Computed values

Calculations on the (11$\bar{2}$0) surface of ordered AlP$_{0.5}$As$_{0.5}$ (space group No. 156) (5.9 Å thick film) with PBE yield a theoretical band gap of 1.10 eV. Calculations on the (001) surface of MgGeO$_2$ (space group No. 62) (10.1 Å thick film) with PBE0@PBE yield a theoretical band gap of 3.29 eV.